MACE-MPA-0 (machine-learned potential) run on Fe2Pt2Pd5 (space group C2/m, No. 12) finished: shear modulus (Hill average) = 65.20 GPa, Young's modulus (Hill average) = 174.7 GPa, Poisson's ratio (Hill average) = 0.340, longitudinal speed of sound in a polycrystal = 4.574 km/s, transverse speed of sound in a polycrystal = 2.254 km/s, elastic Debye temperature = 306.4 K
r²SCAN+rVV10 run on In2S3 (space group R-3c), Pt substituting for In, 1 in 12 finished: substitution energy = 2.03 eV
r2SCAN run on perovskite CaCrO3 (remark: not the ground state) finished: computed band gap = 0.00 eV
MACE-MPA-0 (machine-learned potential) run on KGaH (space group C2/m, No. 12), Cs substitutional on K, 1-in-24 replacement finished: substitution energy = 0.23 eV
r2SCAN run on Hf3Ti2TaN6 (space group C2/m, No. 12) finished: lattice constant a = 5.424 Å, lattice constant b = 9.400 Å, lattice constant c = 5.379 Å, density = 11.52 g/cm³, mean distance to the nearest neighbour = 2.187 Å, β of the conventional cell = 109.6 °
HSEsol run on Rh2AgGa2 (space group P4/mbm, No. 127), neutral Rh on the Ag site, cell size N_atoms = 30 finished: density of states within about 0.4 eV of the Fermi level = 0.324 states/eV per atom
HSE06 run on Sn2Ge3SeTe4 (space group Imm2), (100) surface, 6.3 Å film finished: electron affinity = 4.46 eV
PBEsol+DMFT run on MnFeIrAl (space group R3m) finished: largest lasting moment of a d shell in the paramagnet = 3.045 μB, largest instantaneous moment of a d shell = 3.317 μB
LDA run on Zn2GeO4 (space group I41/amd, No. 141) finished: computed widest gap near the Fermi level = 1.578 eV, computed gap between filled and empty levels = 1.578 eV [experiment: Zn2GeO4 (R-3): band gap 4.9 eV (300 K)]
HSE06 run on AuGeAs2 (space group I-42d, No. 122), neutral Au-site vacancy, cell size N_atoms = 32 finished: density of states within about 0.4 eV of the Fermi level = 0.389 states/eV per atom
TASK run on Hf2Co4Ga3 (space group C2/m), (010) surface, 6.4 Å film finished: density of states within about 0.2 eV of the Fermi level = 0.472 states/eV per atom, spin polarisation near the Fermi level = -11.94 %
MACE-MPA-0 (machine-learned potential) run on CoPdGe2Si2 (space group R3m, No. 160) (remark: without LO-TO splitting) finished: highest zone-center phonon frequency = 284 cm⁻¹